Calculated properties

With r2SCAN meta-GGA, we obtain for cubic NiIrGa2 [Fm-3m] a mass density of 12.35 g/cm³, an energy relative to the most stable decomposition products of 76 meV/atom, a cohesion energy of 4.73 eV per atom and a density of states at the Fermi level of 0.55 per eV per atom.

With r²SCAN+D4, we obtain for As2Te3 [P21/c] a mass density of 5.64 g/cm³ and an energy relative to the most stable decomposition products of 20 meV/atom. In experiments on it, the density is 6.1 g/cm³.

Calculations on orthorhombic W2O4(P2O7) [Pnma] with r²SCAN+rVV10 yield a mass density of 4.82 g/cm³ and a cohesion energy of 5.97 eV per atom.

Calculations on orthorhombic Nb4W2AgBi [Cmcm] with r2SCAN meta-GGA yield a mass density of 11.23 g/cm³, an energy relative to the most stable decomposition products of 115 meV/atom, a cohesion energy of 5.79 eV per atom and a density of states at the Fermi level of 0.76 per eV per atom.

With r²SCAN+rVV10, we obtain for cubic Mg27Te17Se6S4 [F-43m] a mass density of 3.52 g/cm³, an energy relative to the most stable decomposition products of 52 meV/atom and a cohesion energy of 3.40 eV per atom.

With r2SCAN meta-GGA, we obtain for trigonal PdPt3Pb4 [P-3m1] a mass density of 14.20 g/cm³, an energy relative to the most stable decomposition products of -1 meV/atom, a cohesion energy of 4.36 eV per atom and a density of states at the Fermi level of 0.46 per eV per atom.

Calculations on cubic Ba7Zr8O24 [Pm-3m] with r2SCAN meta-GGA yield a mass density of 5.81 g/cm³, an energy relative to the most stable decomposition products of 70 meV/atom, a cohesion energy of 6.71 eV per atom and a density of states at the Fermi level of 0.35 per eV per atom.

With r2SCAN meta-GGA, we obtain for trigonal V2Hg2C [P-3m1] a mass density of 11.44 g/cm³, an energy relative to the most stable decomposition products of 69 meV/atom, a cohesion energy of 3.83 eV per atom and a density of states at the Fermi level of 0.43 per eV per atom.

With r2SCAN meta-GGA, we obtain for rhombohedral Sn5Te6 [R-3m] a mass density of 6.27 g/cm³, a cohesion energy of 2.97 eV per atom and a density of states at the Fermi level of 0.439 per eV per atom.

Calculations on BiScO4 [Pca21] with r²SCAN+rVV10 yield a mass density of 6.59 g/cm³ and a cohesion energy of 5.19 eV per atom.

With r2SCAN meta-GGA, we obtain for Ta3V14S32 [P-3m1] a mass density of 4.15 g/cm³, an energy relative to the most stable decomposition products of 24 meV/atom and a cohesion energy of 4.85 eV per atom.

Calculations on hexagonal SrPtSb [P-6m2] with r2SCAN meta-GGA yield a mass density of 8.29 g/cm³, an energy relative to the most stable decomposition products of 6 meV/atom, a cohesion energy of 4.42 eV per atom and a density of states at the Fermi level of 0.46 per eV per atom.

Calculations on wurtzite beryllium oxide with r2SCAN meta-GGA yield a mass density of 3.02 g/cm³, an energy relative to the most stable decomposition products of -2959 meV/atom and a cohesion energy of 6.28 eV per atom. When it is measured, the density is 3.01 g/cm³ (wurtzite, X-ray density) and the cohesive energy is 6.12 eV per atom (heats of formation).

With r2SCAN meta-GGA, we obtain for triclinic Ba3ZnNb32O56 [P1] a mass density of 6.27 g/cm³ and a cohesion energy of 6.76 eV per atom.

With r2SCAN meta-GGA, we obtain for tetragonal LiThAl44Si14 [P4/m] a mass density of 3.18 g/cm³, an energy relative to the most stable decomposition products of 180 meV/atom, a cohesion energy of 3.71 eV per atom and a density of states at the Fermi level of 0.37 per eV per atom.

With r²SCAN+U+rVV10, we obtain for monoclinic MoSiO5 [P2/c] a mass density of 4.09 g/cm³ and an energy relative to the most stable decomposition products of 64 meV/atom.

Calculations on triclinic Sr4Nd4Ga3AlO16 [P1] with rev-vdW-DF2 yield a mass density of 6.45 g/cm³ and an energy relative to the most stable decomposition products of 20 meV/atom.

With r²SCAN+rVV10, we obtain for tetragonal Cs2HfI4Br2 [P42/mnm] a mass density of 5.05 g/cm³, an energy relative to the most stable decomposition products of 7 meV/atom and a cohesion energy of 3.50 eV per atom.

Calculations on monoclinic Y2HfO5 [C2/c] with r2SCAN meta-GGA yield a mass density of 6.65 g/cm³ and a cohesion energy of 7.40 eV per atom.

With r2SCAN meta-GGA, we obtain for hexagonal Hf5Sn3 [P63/mcm] a mass density of 11.88 g/cm³, a cohesion energy of 5.63 eV per atom and a density of states at the Fermi level of 0.453 per eV per atom.

With r2SCAN meta-GGA, we obtain for rhombohedral Lu6Zr13N20 [R-3m] a mass density of 8.58 g/cm³, an energy relative to the most stable decomposition products of 58 meV/atom, a cohesion energy of 6.94 eV per atom and a density of states at the Fermi level of 0.20 per eV per atom.

With r²SCAN+rVV10, we obtain for rhombohedral KBa2BiI2 [R-3m] a mass density of 4.70 g/cm³, an energy relative to the most stable decomposition products of 22 meV/atom and a cohesion energy of 3.40 eV per atom.

Calculations on trigonal beryllium carbonate [P3121] with r²SCAN+rVV10 yield a mass density of 2.68 g/cm³, an energy relative to the most stable decomposition products of 19 meV/atom and a cohesion energy of 6.08 eV per atom.

With r²SCANh, we obtain for tetragonal Ag15CuNbP15N32 [I-4] a mass density of 6.28 g/cm³ and an energy relative to the most stable decomposition products of 115 meV/atom.